Calculated properties

Crystal; Space group; Case; Theory; Result
PbGe3O8; Cmmm; -; revPBE; lowest optical phonon at the zone centre (negative if imaginary) 60.99 cm⁻¹
SnCdSeTe; P4mm; -; DFT (LDA); lowest optical phonon at the zone centre (negative if imaginary) 25.43 cm⁻¹
wurtzite SiGe; P63mc; uniaxial strain ε = -2% along [1-100]; PET-MAD-S 1.6 (machine-learned potential); lowest optical phonon at the zone centre (negative if imaginary) 81.42 cm⁻¹
LaAgOTe; P3m1; -; MACE-MPA-0 (machine-learned potential); lowest optical phonon at the zone centre (negative if imaginary) 30.74 cm⁻¹
L10 NiPt; P4/mmm; -; DFT (PBE); lowest optical phonon at the zone centre (negative if imaginary) 171.2 cm⁻¹
Cu3TeS3Cl; R3m; (0001) in-plane biaxial strain of +1.6%; SevenNet-0 (machine-learned potential); lowest optical phonon at the zone centre (negative if imaginary) 38.19 cm⁻¹
Na2MgMn3O8; R-3m; -; PET-OMat-S (machine-learned potential); lowest optical phonon at the zone centre (negative if imaginary) 190.2 cm⁻¹
LaAgO2; P63/mmc; -; DFT (PBE); "lowest optical phonon at the zone centre (negative if imaginary) 26.43 cm⁻¹; mean electronic relative permittivity 4.721; long-wavelength refractive index (mean over directions) 2.173; birefringence (extraordinary less ordinary index) -0.044"
W2Pt; Fm-3m; -; SevenNet-l3i5 (machine-learned potential); lowest optical phonon at the zone centre (negative if imaginary) 74.57 cm⁻¹
GaNbO4; Cmmm; -; MACE-MPA-0 (machine-learned potential); lowest optical phonon at the zone centre (negative if imaginary) -57.00 cm⁻¹
Ba3ZrHf2O9; P4/mmm; -; DFT (LDA); lowest optical phonon at the zone centre (negative if imaginary) 68.68 cm⁻¹
ScInAl2N4; I-4; +2.4% uniaxial strain along [001], other dimensions held; DFT (PBEsol); "lowest optical phonon at the zone centre (negative if imaginary) 182.1 cm⁻¹; mean electronic relative permittivity 6.079; long-wavelength refractive index (mean over directions) 2.466; birefringence (extraordinary less ordinary index) -0.051"